Simulation summary

rSCAN run on BaLaPd2Sb2 (space group P-3m1) finished: density of states N(E) averaged over approximately EF ± 0.2 eV = 0.300 states/eV per atom
DFT-PBEsol run on trigonal In2GaTe2Se (space group No. 164) (remark: doubtful) finished: density of states N(E) averaged over approximately EF ± 0.2 eV = 0.403 states/eV per atom